DFT (r2SCAN) predicts that the Si3≡Si• center near the Si(001)/nitrided SiO₂ interface (1.4 Å into the Si from interface 1, Fermi level at the VBM of Si, against H2 molecules) (remark: one site in one model; not checked against measurements) has a formation energy from the H-passivated site (charge +1) of 1.47 eV, a formation energy from the H-passivated site (charge 0) of 1.14 eV and a formation energy from the H-passivated site (charge -1) of 1.71 eV.
HISS predicts that a near-interface N dangling bond back-bonded to two Si for Si₃N₄ on polar Al₀.₂₅Ga₀.₇₅N faces (3.4 Å into the amorphous Si3N4 from interface 2, the N face, (000-1), of Al0.25Ga0.75N against Si3N4, Fermi level at the VBM of Al0.25Ga0.75N, against H2 molecules) (remark: one site in one model; not checked against measurements) has a formation energy from the H-passivated site (charge 0) of 2.25 eV and a formation energy from the H-passivated site (charge -1) of 4.62 eV.
HISS gives a Si dangling bond (backed by two Si and one O) near the interface of HfO2/nitrided SiO2 on Si(001) (0.4 Å into the Si from interface 1, the upper (001) face of Si against SiO2, Fermi level at the VBM of Si, against H2 molecules) (remark: one site in one model; not checked against measurements) a formation energy from the H-passivated site (charge +1) of 1.04 eV, a formation energy from the H-passivated site (charge 0) of 1.44 eV and a formation energy from the H-passivated site (charge -1) of 2.92 eV.
HISS gives an In dangling bond (back-bonded to two P and one O) near the Al₂O₃/In-terminated InP(001) interface (0.4 Å into the InP from interface 1, the upper cation-terminated (001) face of InP against Al2O3, Fermi level at the VBM of InP, against H2 molecules) (remark: one site in one model; includes a wider rearrangement of the stack; not checked against measurements) a formation energy from the H-passivated site (charge +1) of -0.90 eV.
hybrid DFT (HSE06) predicts that a C dangling-bond center (C occupying an outermost-layer Si site, three back bonds to C) near the interface in model 4 of SiO₂ on the (0001) and (000-1) faces of 4H-SiC (1.1 Å into the 4H-SiC from interface 1, the Si face, (0001), of 4H-SiC against SiO2, Fermi level at the VBM of 4H-SiC, against H2 molecules) (remark: one site in one model; not checked against measurements) has a formation energy from the H-passivated site (charge +1) of 0.34 eV, a formation energy from the H-passivated site (charge 0) of 1.81 eV and a formation energy from the H-passivated site (charge -1) of 5.17 eV.
HISS predicts that an N dangling bond (backed by two Si) near the interface of nitrided SiO2 on Si0.75Ge0.25(110) strained to Si (0.2 Å into the Si0.75Ge0.25 from interface 2, Fermi level at the VBM of Si0.75Ge0.25, against H2 molecules) (remark: one site in one model; the defect moves or rebonds away from this site; not checked against measurements) has a formation energy from the H-passivated site (charge +1) of 0.83 eV and a formation energy from the H-passivated site (charge 0) of 1.25 eV.
DFT (r2SCAN) gives a dangling bond of N3≡Ga• type near the Si₃N₄ interface with both polar faces of GaN (0.6 Å into the GaN from interface 1, the Ga face, (0001), of GaN against Si3N4, Fermi level at the VBM of GaN, against H2 molecules) (remark: one site in one model; not checked against measurements) a formation energy from the H-passivated site (charge +1) of -0.76 eV and a formation energy from the H-passivated site (charge 0) of 1.20 eV.
DFT (r2SCAN) predicts that a near-interface N dangling bond back-bonded to two Si for Si₄O₅N₂ on Si(001) (4.5 Å into the amorphous Si4O5N2 from interface 2, Fermi level at the VBM of Si, against H2 molecules) (remark: one site in one model; not checked against measurements) has a formation energy from the H-passivated site (charge -1) of 2.02 eV.